{"compound": "amorphous indium gallium oxide with an atomic In:Ga ratio of 1:2", "system": "O atom (bonded to 1 In and 2 Ga; 1.80 Å from the defect) at interstitial H (charge +1; as a hydroxyl; nearest metals Ga at 2.6 Å, Ga at 2.6 Å, Ga at 2.7 Å, Ga at 3.1 Å and In at 3.3 Å)", "method": "LAK on r2SCAN geometries", "remark": "such values missed their lab check; a learned potential made the glass; includes a lasting rearrangement of the glass", "quadrupole coupling C_Q of ¹⁷O [MHz]": -3.79}
{"compound": "amorphous form of Ga2O3", "system": "O atom (bonded to 3 Ga; 2.37 Å from the defect) at an O vacancy holding two H (charge 0; as two H on metals; the missing O was bonded to 3 Ga; nearest metals Ga at 1.6 Å, Ga at 2.0 Å, Ga at 2.1 Å, Ga at 3.0 Å and Ga at 3.6 Å)", "method": "LAK on r2SCAN geometries", "remark": "such values missed their lab check; a learned potential made the glass", "quadrupole coupling C_Q of ¹⁷O [MHz]": 5.05}
{"compound": "amorphous indium zinc oxide with an atomic In:Zn ratio of 1:2", "system": "O atom (bonded to 2 In and 2 Zn; 3.16 Å from the defect) at an O vacancy holding two H (charge 0; as two H on metals; the missing O was bonded to 2 In and 2 Zn; nearest metals In at 2.1 Å, Zn at 2.2 Å, Zn at 2.4 Å, In at 2.8 Å and Zn at 3.0 Å)", "method": "HSE06 on r2SCAN geometries", "remark": "such values missed their lab check; a learned potential made the glass; includes a lasting rearrangement of the glass", "quadrupole coupling C_Q of ¹⁷O [MHz]": 3.41}
{"compound": "amorphous gallium zinc oxide with an atomic Ga:Zn ratio of 2:1", "system": "O atom (bonded to 2 Ga and 1 Zn at 1.84 to 2.10 Å) (the lower in coupling of 2 such), defect-free, quenched sample 6", "method": "HSE06 on r2SCAN geometries", "remark": "such values missed their lab check; a learned potential made the glass", "quadrupole coupling C_Q of ¹⁷O [MHz]": 4.12}
{"compound": "amorphous In-Ga oxide (In:Ga = 3:1)", "system": "O atom (bonded to 4 In; 2.98 Å from the defect) at an O vacancy (charge 0; the missing O was bonded to 3 In; nearest metals In at 1.6 Å, In at 1.8 Å, In at 2.3 Å, Ga at 3.6 Å and In at 3.8 Å)", "method": "LAK on r2SCAN geometries", "remark": "such values missed their lab check; a learned potential made the glass", "quadrupole coupling C_Q of ¹⁷O [MHz]": 0.82}
{"compound": "amorphous gallium zinc oxide with an atomic Ga:Zn ratio of 5:1", "system": "O atom (bonded to 3 Ga; 3.81 Å from the defect) at interstitial H (charge +1; as a hydroxyl; nearest metals Ga at 2.3 Å, Ga at 2.4 Å, Ga at 2.7 Å, Ga at 2.9 Å and Ga at 3.0 Å)", "method": "HSE06 on r2SCAN geometries", "remark": "such values missed their lab check; a learned potential made the glass", "quadrupole coupling C_Q of ¹⁷O [MHz]": 6.76}
{"compound": "amorphous indium gallium oxide with an atomic In:Ga ratio of 1:5", "system": "O atom (bonded to 1 In and 3 Ga; to 1 In and 2 Ga without the defect; 3.06 Å from the defect) at an O vacancy (charge +2; the missing O was bonded to 3 Ga; nearest metals Ga at 2.1 Å, Ga at 2.3 Å, Ga at 2.7 Å, Ga at 2.7 Å and Ga at 3.8 Å)", "method": "HSE06 on r2SCAN geometries", "remark": "such values missed their lab check; a learned potential made the glass; the sign means little, as η is near 1", "quadrupole coupling C_Q of ¹⁷O [MHz]": 2.28}
{"compound": "a-In–Ga–Zn–O with cation ratio In:Ga:Zn = 3:2:1", "system": "O atom (bonded to 2 In and 2 Zn; 3.96 Å from the defect) at interstitial H (charge -1; as a hydroxyl; nearest metals Ga at 2.4 Å, Ga at 2.5 Å, In at 2.6 Å, In at 2.9 Å and Ga at 3.3 Å)", "method": "r2SCAN", "remark": "such values missed their lab check; a learned potential made the glass; metals trap two of the electrons, and in HSE06 such forms are almost never as stable as charge +1; the sign means little, as η is near 1", "quadrupole coupling C_Q of ¹⁷O [MHz]": 2.28, "field-gradient asymmetry η": 0.90}
{"compound": "a-In–Ga–Zn–O with cation ratio In:Ga:Zn = 1:2:1", "system": "O atom (bonded to 4 In; 2.77 Å from the defect) at an O vacancy holding two H (charge 0; as two H on metals; the missing O was bonded to 2 In, 1 Ga and 1 Zn; nearest metals Zn at 2.1 Å, In at 2.2 Å, Ga at 2.3 Å, In at 2.4 Å and In at 3.3 Å)", "method": "HSE06 on r2SCAN geometries", "remark": "such values missed their lab check; a learned potential made the glass", "quadrupole coupling C_Q of ¹⁷O [MHz]": -2.08}
{"compound": "amorphous InGaZnO4 quenched at 3 K/ps", "system": "O atom (bonded to 1 In, 2 Ga and 1 Zn; to 1 In, 1 Ga and 2 Zn without the defect; 3.98 Å from the defect) at an O vacancy (charge +2; the missing O was bonded to 2 In and 1 Ga; nearest metals In at 2.0 Å, Ga at 2.1 Å, Ga at 2.5 Å, In at 2.7 Å and Ga at 3.3 Å)", "method": "r2SCAN", "remark": "such values missed their lab check; a learned potential made the glass", "quadrupole coupling C_Q of ¹⁷O [MHz]": 2.93, "field-gradient asymmetry η": 0.82}
{"compound": "amorphous gallium zinc oxide with an atomic Ga:Zn ratio of 1:5", "system": "O atom (bonded to 4 Zn at 1.91 to 2.08 Å), defect-free, quenched sample 5", "method": "r2SCAN", "remark": "such values missed their lab check; a learned potential made the glass", "quadrupole coupling C_Q of ¹⁷O [MHz]": -2.22, "field-gradient asymmetry η": 0.81}
{"compound": "amorphous gallium zinc oxide with an atomic Ga:Zn ratio of 1:2", "system": "O atom (bonded to 1 Ga and 2 Zn at 1.81 to 1.98 Å), defect-free, quenched sample 3", "method": "HSE06 on r2SCAN geometries", "remark": "such values missed their lab check; a learned potential made the glass; the sign means little, as η is near 1", "quadrupole coupling C_Q of ¹⁷O [MHz]": 4.98}